Computed values

Within ωB97X-D3(BJ), the gas-phase reaction WH(O)2Cl + H2 → WH2(O)2 + HCl is found to have a W–Cl interatomic distance for the bond that reacts in the first reactant of 2.26 Å, a MBO(W–Cl) for the reacting bond in the first reactant of 1.08, a Hirshfeld stockholder charge of the first reactant's tungsten atom of 0.77 e, a length of the H-H bond of the second reactant that undergoes reaction of 0.76 Å and a MBO of the reacting H–H bond in reactant 2 of 1.00. the gas-phase reaction WO2Cl2 + CH3CH2OH → WO2(CH3CH2O)Cl + HCl was studied in ωB97X-D3(BJ), where its W–Cl interatomic distance for the bond that reacts in the first reactant equals 2.25 Å, its MBO(W–Cl) for the reacting bond in the first reactant equals 1.09, its Hirshfeld stockholder charge of the first reactant's tungsten atom equals 0.78 e, its length of the reacting H–O bond in the second reactant equals 0.96 Å and its MBO(H–O) for the reacting bond in the second reactant equals 0.98. Within ωB97X-D3(BJ), the gas-phase ligand-exchange reaction WO2Cl2 + Ga(CH3)3 → WO2(CH3)Cl + Ga(CH3)2Cl is found to have a W–Cl interatomic distance for the bond that reacts in the first reactant of 2.25 Å, a MBO(W–Cl) for the reacting bond in the first reactant of 1.09, a Hirshfeld stockholder charge of the first reactant's tungsten atom of 0.78 e, a length of the reacting Ga–C bond in the second reactant of 1.97 Å, a MBO(Ga–C) for the reacting bond in the second reactant of 1.03 and a Hirshfeld atomic charge q(Ga) in the second reactant of 0.52 e. Within ωB97X-V, the pre-reaction complex of the gas-phase ligand exchange WO(CH3)Cl3 + Al(CH3)3 → WO(CH3)2Cl2 + Al(CH3)2Cl (S = 0) is found to have a scissile W–Cl bond distance of 2.27 Å, a Mayer bond order of the reaction's scissile W–Cl bond of 1.16, a scissile Al–C bond distance of 1.97 Å, a Mayer bond order of the reaction's scissile Al–C bond of 1.02, a d(W–C) for the bond formed by the reaction of 3.92 Å and a MBO(W–C) for the bond formed during the reaction of 0.03. Within ωB97X-D3(BJ), the WH2Cl3 + H2 → WH3Cl2 + HCl TS (protolysis, gas phase) (on the doublet potential energy surface) is found to have a bond-breaking W···Cl distance of 2.62 Å, an order of the breaking tungsten-chlorine bond from Mayer analysis of 0.50, a d(H–H) of the breaking bond of 1.15 Å, a breaking H···H Mayer bond order of 0.22, a W-H distance (forming bond) of 1.77 Å and a forming-bond W-H Mayer BO of 0.65. the reactant complex of the gas-phase protolysis WO2Cl2 + (CH3)3CNH2 → WO2((CH3)3CNH)Cl + HCl (singlet) was studied in ωB97X-D3(BJ), where its scissile W–Cl bond distance equals 2.36 Å, its Mayer bond order of the reaction's scissile W–Cl bond equals 0.89, its scissile H–N bond distance equals 1.02 Å, its Mayer bond order of the reaction's scissile H–N bond equals 0.95, its d(W–N) for the bond formed by the reaction equals 2.27 Å and its MBO(W–N) for the bond formed during the reaction equals 0.47.